We ran LDA on r²SCAN+rVV10 geometries on (0001)-oriented wurtzite-type Al0.86B0.14N between W-terminated WN(0001) electrodes at zero bias (8 cation planes thick, ordered alloy with zigzag chains of the rarer cation, NiAs-type WN strained to fit the film, single domain) (remark: not checked against measurements; the electrode is strained by up to 5.5%; an interface reacted) and found that its out-of-plane electric field in the film (negative if it opposes the polarization) is 1.6 MV/cm. When FE Hf0.5Zr0.5O2(001) (Pca2_1) between Si-terminated CoSi2(001) plates with no voltage across them (8 cation planes thick, ordered alloy, fluorite-type CoSi2 strained to fit the film, abrupt single-domain model, polarization counted from cubic fluorite, with 1/2 O added for each outermost cation at its top interface, polarized away from the top interface) is calculated with LDA on r²SCAN+rVV10 geometries (remark: not checked against measurements; the electrode is strained by up to 5.1%), the out-of-plane electric field in the film (negative if it opposes the polarization) is -4.1 MV/cm. We ran LDA on r²SCAN+rVV10 geometries on a shorted capacitor of polar (Pca21) Hf0.5Zr0.5O2 (001) between W(001) electrodes (8 cation planes thick, ordered alloy, bcc W strained to fit the film, abrupt single-domain model, polarization counted from cubic fluorite) (remark: not checked against measurements; the electrode is strained by up to 5.2%) and found that its out-of-plane electric field in the film (negative if it opposes the polarization) is 1.7 MV/cm. When a ferroelectric o-phase (Pca21) Hf0.5Zr0.5O2 (001) layer between two grounded Mo (110) contacts (8 cation planes thick, ordered alloy, bcc Mo strained to fit the film, abrupt single-domain model, polarization counted from cubic fluorite, with 1/2 O removed for each outermost cation at its top interface, polarized toward the top interface) is calculated with r²SCAN+rVV10 (remark: not checked against measurements), the out-of-plane electric field in the film (negative if it opposes the polarization) is -2.8 MV/cm. We ran PBEsol on r²SCAN+rVV10 geometries on a ferroelectric o-phase (Pca21) ZrO2 (001) layer between two grounded W (110) contacts (8 cation planes thick, bcc W strained to fit the film, abrupt single-domain model, polarization counted from cubic fluorite, with 1/2 O removed and 1/2 F added for each outermost cation at its top interface, polarized away from the top interface) (remark: not checked against measurements) and found that its out-of-plane electric field in the film (negative if it opposes the polarization) is 2.8 MV/cm. When a shorted capacitor of wurtzite AlN (0001) between Ti-ended TiN(111) electrodes (8 cation planes thick, rock-salt TiN strained to fit the film, abrupt single-domain model, with 1/3 N removed for each outermost cation at its top interface, polarized toward the top interface) is calculated with r²SCAN+rVV10 (remark: not checked against measurements; sensitive to spin), the out-of-plane electric field in the film (negative if it opposes the polarization) is -1.2 MV/cm. When a ferroelectric o-phase (Pca21) HfO2 (001) layer between two grounded W (110) contacts (N = 8 cation planes, bcc W electrodes strained to the film lattice, abrupt monodomain model, P from the cubic (Fm-3m) fluorite reference, top interface modified by −1/2 O and +1/2 N per outermost cation, P toward the top interface) is calculated with RPBE on r²SCAN+rVV10 geometries (remark: not checked against measurements), the out-of-plane electric field in the film (negative if it opposes the polarization) is -1.7 MV/cm. When an orthorhombic (Pca2_1) Hf0.5Zr0.5O2(001) ferroelectric capacitor with N-terminated TiN(111) electrodes at zero bias (ordered-alloy film of 8 cation layers, rocksalt TiN strained to the film lattice, monodomain with sharp interfaces, P relative to cubic fluorite, 1/2 H added per outermost cation at the top interface, P directed away from the top electrode) is calculated with PBEsol on r²SCAN+rVV10 geometries (remark: not checked against measurements; an electrode reconstructed), the out-of-plane electric field in the film (negative if it opposes the polarization) is 12.4 MV/cm. When a slab of Pca2_1 Hf0.5Zr0.5O2(111) in contact on both sides with the (111) surface of short-circuited platinum electrodes (6 cation planes thick, ordered alloy, fcc Pt strained to fit the film, abrupt single-domain model, polarization counted from cubic fluorite, with Ta in place of all the outermost cations and 1/2 O added for each outermost cation at its top interface, polarized away from the top interface) is calculated with TASK on r²SCAN+rVV10 geometries (remark: not checked against measurements; an electrode reconstructed), the out-of-plane electric field in the film (negative if it opposes the polarization) is 4.6 MV/cm. We ran r²SCAN+rVV10 on an orthorhombic (Pca2_1) HfO2(001) ferroelectric capacitor with Ti-terminated TiN(111) electrodes at zero bias (8 cation planes thick, rock-salt TiN strained to fit the film, abrupt single-domain model, polarization counted from cubic fluorite, with 1/2 O removed and 1/2 N added for each outermost cation at its top interface, polarized toward the top interface) (remark: not checked against measurements; a band edge is near the Fermi level in r2SCAN+rVV10, so carriers may spill into the film) and found that its out-of-plane electric field in the film (negative if it opposes the polarization) is -4.5 MV/cm. When an MFM capacitor at 0 V (ferroelectric: tetragonal P4mm BaTiO3 (001), both electrodes: Pt (001)) (17 cation planes, BaO-terminated, fcc Pt strained to the film, abrupt single-domain model, Sr in place of all the outermost cations at the top interface, polarized toward the top interface) is calculated with r²SCAN+rVV10 (remark: not checked against measurements), the out-of-plane electric field in the film (negative if it opposes the polarization) is -0.3 MV/cm. We ran LDA on r²SCAN+rVV10 geometries on (0001)-oriented wurtzite-type Zn0.67Mg0.33O between N-terminated MoN(0001) electrodes at zero bias (thickness 8 cation layers, zigzag-chain ordering of the minority cation, MoN in the NiAs structure strained to the film's in-plane lattice, single domain, abrupt interfaces) (remark: not checked against measurements; an electrode reconstructed; carriers spilled into the film in r2SCAN+rVV10, so barriers and fields reflect a pinned band edge, not the interface) and found that its out-of-plane electric field in the film (negative if it opposes the polarization) is -3.0 MV/cm. We ran r²SCAN+rVV10 on a Pca21 ZrO2(001) capacitor with NiO2-terminated LaNiO3(001) electrodes under short-circuit boundary conditions (film 8 cation planes thick, LaNiO3 (cubic perovskite) strained to fit the film, abrupt monodomain interfaces, cubic-fluorite reference for polarization) (remark: not checked against measurements; the electrode is strained by up to 5.7%; an electrode reconstructed; sensitive to spin; carriers spilled into the film in r2SCAN+rVV10, so barriers and fields reflect a pinned band edge, not the interface) and found that its out-of-plane electric field in the film (negative if it opposes the polarization) is -0.8 MV/cm.